r2SCAN predicts that La2GaN3 (space group C2/c) has an atomic volume of 15.6 Å³/atom. r2SCAN+rVV10 predicts that a (01-18) slab of rhombohedral Ga2 Sm2 Te1 (space group R-3m, #166) has an electron work function of 3.92 eV. HSE06 gives cubic O8 Sr6 Zr1 (space group Fm-3m, #225) a calculated band-gap energy of 5.30 eV. r2SCAN+rVV10 gives orthorhombic Ba3 Bi1 Sn4 (space group Cmc21, #36) a bulk modulus B of 33 GPa. Boltzmann equation in r2SCAN+U, with Ti's mass set to 125 gives triclinic Cr1 O5 Ti2 (space group P-1, #2) (temperature: 600, mass of: Ti, mass: 125.0) an average phonon linewidth-to-frequency ratio at 600 K from the r2SCAN+U Boltzmann transport equation with the mass of one element modified of 2.96 %, an interband tunnelling share of the lattice thermal conductivity at 600 K (Boltzmann equation, r²SCAN+U, modified mass for one element) of 10.27 %, a ratio of four-phonon to total scattering for heat-transporting modes at T = 600 K in an r2SCAN+U BTE calculation with the mass of one atomic species altered of 7.1 % and a Λ50 at 600 K (phonon BTE, r2SCAN+U, mass of one element changed) of 32.7 nm. r2SCAN gives CaPdSn2 (space group Cmcm) a modulus of rigidity of 27 GPa and a Young's modulus of elasticity of 71 GPa. Eliashberg theory (on r2SCAN's linear response, with PBEsol's spin-orbit correction) gives hexagonal ordered Hf0.25Zr0.75 (space group P63/mmc, #194) a r2SCAN λ⟨ω²⟩ with spin-orbit correction where applied of 102 meV² and a logarithmic average phonon frequency ω_log in r2SCAN, including any spin-orbit correction of 12.4 meV. Boltzmann equation in PET-MAD, on a structure that the potential relaxed and DFT didn't gives tetragonal Ag1 In5 Se8 (space group P-42m, #111) (temperature: 300) a proportion of lattice thermal conductivity due to interband phonon tunnelling at room temperature (Boltzmann transport, machine-learned interatomic potential) of 5.99 %, a 4ph share of the total scattering rate of heat-carrying phonons at room temperature (phonon BTE with an ML potential) of 20.4 %, a phonon mean free path at 50% cumulative lattice thermal conductivity at room temperature (BTE, machine-learning potential) of 44.3 nm, a κ_lat (a axis, 300 K, MLIP-BTE) of 2.43 W m⁻¹ K⁻¹, a lattice contribution to the thermal conductivity along b at room temperature (Boltzmann transport, ML interatomic potential) of 2.43 W m⁻¹ K⁻¹ and a lattice thermal conductivity along [001] at room temperature obtained by solving the BTE with MLIP force constants of 1.02 W m⁻¹ K⁻¹. r2SCAN predicts that Y2SiS (space group I41/amd) (remark: without scattering by electrons; metallic, and in good metals electrons carry most of the heat; the lattice part leaves out scattering by electrons, so may be too high) has a PBEsol Wiedemann-Franz electronic thermal conductivity κel at room temperature of 23.00 W m⁻¹ K⁻¹, an aa component of the lattice thermal conductivity tensor at room temperature (BTE with r2SCAN force constants) of 16.22 W m⁻¹ K⁻¹, a phonon thermal conductivity along b at room temperature from r²SCAN Boltzmann transport calculations of 16.22 W m⁻¹ K⁻¹, a c-axis κ_lat at room temperature from first-principles Boltzmann transport (r²SCAN) of 12.17 W m⁻¹ K⁻¹, a mean κ_lat at room temperature with no phonon–isotope scattering (r2SCAN phonon BTE) of 14.93 W m⁻¹ K⁻¹ and a lattice contribution to the thermal conductivity at room temperature, maximized over direction (Boltzmann equation, r2SCAN functional) of 16.22 W m⁻¹ K⁻¹. r2SCAN's bands fitted to HSE06's (with spin-orbit coupling) predicts that As1 Ga1 has an input bandgap (HSE06+SOC) of 1.34 eV. r2SCAN gives orthorhombic Hg1 Mg2 Te3 (space group Imm2, #44) (temperature: 300) a lattice contribution to the thermal conductivity at room temperature, maximized over direction (Boltzmann equation, r2SCAN functional) of 2.19 W m⁻¹ K⁻¹, a mean κ_lat at room temperature with no phonon–isotope scattering (r2SCAN phonon BTE) of 1.82 W m⁻¹ K⁻¹, a proportion of heat-carrying phonon scattering due to four-phonon interactions in an r2SCAN BTE calculation at room temperature of 27.2 %, a Λ at κ_cum/κL = 0.5 (r2SCAN phonon BTE, 300 K) of 83.8 nm, an aa component of the lattice thermal conductivity tensor at room temperature (BTE with r2SCAN force constants) of 1.56 W m⁻¹ K⁻¹ and a phonon thermal conductivity along b at room temperature from r²SCAN Boltzmann transport calculations of 2.19 W m⁻¹ K⁻¹. r2SCAN+rVV10 predicts that orthorhombic O2 Sn1 (space group Fdd2, #43) has a net magnetic moment μ of 0.00 μ_B/atom.